DFT results

- Li2SrCrN3 in Pbca: DFT-r2SCAN Bader volume averaged over Li sites 3.3 Å^3, Bader volume averaged over Sr sites 17.5 Å^3, Bader volume averaged over Cr sites 8.4 Å^3, Bader volume averaged over N sites 18.2 Å^3
- NiRh3Se8 in C2/m: r²SCAN+rVV10 Bader volume averaged over Ni sites 10.6 Å^3, Bader volume averaged over Rh sites 15.3 Å^3, Bader volume averaged over Se sites 21.5 Å^3
- NaSn2MoF8 in P-1: r²SCAN+U Bader volume averaged over Na sites 8.8 Å^3, Bader volume averaged over Sn sites 24.6 Å^3, Bader volume averaged over Mo sites 13.2 Å^3, Bader volume averaged over F sites 15.8 Å^3
- C21H13NOS2 in P-1: r²SCAN+rVV10 Bader volume averaged over C sites 10.2 Å^3, Bader volume averaged over H sites 6.3 Å^3, Bader volume averaged over O sites 12.8 Å^3, Bader volume averaged over N sites 22.0 Å^3, Bader volume averaged over S sites 26.5 Å^3
- LiSrPd in P4/nmm: DFT-r2SCAN Bader volume averaged over Li sites 3.9 Å^3, Bader volume averaged over Sr sites 22.0 Å^3, Bader volume averaged over Pd sites 45.1 Å^3
- BaNiNp2S4 in Cmcm: DFT-r2SCAN Bader volume averaged over Ba sites 26.0 Å^3, Bader volume averaged over Ni sites 13.7 Å^3, Bader volume averaged over Np sites 20.7 Å^3, Bader volume averaged over S sites 26.3 Å^3
- CaNi2P4 in Fddd: DFT-r2SCAN Bader volume averaged over Ca sites 13.9 Å^3, Bader volume averaged over Ni sites 13.2 Å^3, Bader volume averaged over P sites 18.2 Å^3
- AmB4O8 in C2/c: DFT-r2SCAN Bader volume averaged over Am sites 15.7 Å^3, Bader volume averaged over B sites 1.1 Å^3, Bader volume averaged over O sites 11.4 Å^3